First-principles data

crystal, system, theory, remark, s-projected atomic spin population (PAW sphere) [electrons], np↑ − np↓ within the atomic PAW sphere [electrons]
a-InGaZnO4 (cooling rate 3 K/ps), "O atom (neighbours Ga at 1.99 Å (which has 5 O), Ga at 2.15 Å (6 O), In at 2.22 Å (6 O), In at 2.28 Å (5 O); 2.72 Å from the defect) at an O vacancy (charge +1; the missing O was bonded to 3 In and 1 Zn; nearest metals In at 2.1 Å, Zn at 2.2 Å, In at 2.6 Å, In at 3.1 Å and In at 3.3 Å)", r2SCAN, a learned potential made the glass; it may ionize in a larger cell; this form is never the stable one in HSE06, 0.006, 0.024